At the B3LYP-D4/C-PCM with 12 explicit outer waters level, the [Sr(C₁₀H₁₂N₂O₈)(H₂O)₃]²⁻ dianion in the aqueous phase (tricapped trigonal prismatic, singlet, ligand bound by 2 amine N and 4 carboxyl O; ligand, in any protonation state: ethylenediaminetetraacetate) shows a mean strontium–carboxyl oxygen bond length of 2.584 Å, an average Sr–N(amino) bond distance of 2.844 Å, a d_avg(Sr–OH₂) of 2.798 Å, a number of hydrogen bonds accepted from the solute by outer-shell water molecules of 6 and a H-bond count with outer waters (solute as acceptor) of 11.